First-principles data

TM gives Zn2Mg2S3Te in R3m, #160 ((0001) plane strained biaxially by +1.5%) a volume of 23.5 Å³/atom.